First-principles data

1. Hg2Zn3S4Se (I-4m2, no. 119): PBEsol lowest optical phonon frequency at Γ (imaginary shown as negative) 27.26 cm⁻¹
2. HfSn4SSe9 (Cm, no. 8): PET-MAD-S 1.6+D3(BJ) (machine-learned potential) lowest optical phonon frequency at Γ (imaginary shown as negative) 31.00 cm⁻¹
3. LaRuFeP2 (I-4m2, no. 119): PBEsol lowest optical phonon frequency at Γ (imaginary shown as negative) 114.3 cm⁻¹
4. TiTaWAl (F-43m): EAM (force field) lowest optical phonon frequency at Γ (imaginary shown as negative) 123.8 cm⁻¹
5. K2PbSn2Se4 (C2/m, no. 12): MACE-MPA-0+D3(BJ) (machine-learned potential) lowest optical phonon frequency at Γ (imaginary shown as negative) 37.09 cm⁻¹
6. WPt3Cu2 (P4/mmm, no. 123): EAM (force field) (remark: doubtful: it relaxed to a cell whose proportions differ from the given one's by over 8%) lowest optical phonon frequency at Γ (imaginary shown as negative) 56.41 cm⁻¹
7. Mo5Ag (C2/m, no. 12): EAM (force field) lowest optical phonon frequency at Γ (imaginary shown as negative) 135.1 cm⁻¹
8. Fe7Ni2 (P-3m1): PET-OMat-S (machine-learned potential) lowest optical phonon frequency at Γ (imaginary shown as negative) 119.2 cm⁻¹
9. Cd2Zn3S2Te3 (R3m): Stillinger-Weber (force field) lowest optical phonon frequency at Γ (imaginary shown as negative) 36.53 cm⁻¹
10. LaYCo2 (Amm2): PBEsol lowest optical phonon frequency at Γ (imaginary shown as negative) 78.53 cm⁻¹
11. La3B4 (Immm): PET-OMAD-S (machine-learned potential) lowest optical phonon frequency at Γ (imaginary shown as negative) 37.99 cm⁻¹
12. Ti3MoCu2 (P4/mmm, no. 123): SevenNet-0 (machine-learned potential) lowest optical phonon frequency at Γ (imaginary shown as negative) 54.17 cm⁻¹
13. La3NOS2 (C2/m, no. 12): MACE-MPA-0 (machine-learned potential) lowest optical phonon frequency at Γ (imaginary shown as negative) 61.20 cm⁻¹
14. Ba9Ga4 (I4/m, no. 87): MACE-MPA-0 (machine-learned potential) lowest optical phonon frequency at Γ (imaginary shown as negative) 26.14 cm⁻¹
15. LaCoBC (P4/nmm, no. 129): PBEsol lowest optical phonon frequency at Γ (imaginary shown as negative) 98.63 cm⁻¹
16. PdCo3SiGe3 (Cm, no. 8): PBEsol lowest optical phonon frequency at Γ (imaginary shown as negative) 82.31 cm⁻¹
17. SrCuMnTe3 (P2_1/m, no. 11): PBEsol lowest optical phonon frequency at Γ (imaginary shown as negative) 26.74 cm⁻¹
18. V8Au (I4/mmm): MACE-MPA-0 (machine-learned potential) lowest optical phonon frequency at Γ (imaginary shown as negative) 92.56 cm⁻¹
19. Cu6Zn5Ge (P2/m, no. 10): PBEsol lowest optical phonon frequency at Γ (imaginary shown as negative) 82.19 cm⁻¹
20. TaNbMoP3 (Cm): PET-OMat-S (machine-learned potential) lowest optical phonon frequency at Γ (imaginary shown as negative) 133.6 cm⁻¹
21. InGa4P4As (Cm): PET-MAD-S 1.6 (machine-learned potential) lowest optical phonon frequency at Γ (imaginary shown as negative) 67.80 cm⁻¹
22. Y3CuAl5 (P-62m): PET-MAD-S 1.6 (machine-learned potential) lowest optical phonon frequency at Γ (imaginary shown as negative) 113.0 cm⁻¹
23. ScAgZn2 (F-43m, no. 216): PET-OMat-S (machine-learned potential) lowest optical phonon frequency at Γ (imaginary shown as negative) 112.3 cm⁻¹
24. Ga2SnI6 (R3, no. 146): rVV10 lowest optical phonon frequency at Γ (imaginary shown as negative) 27.50 cm⁻¹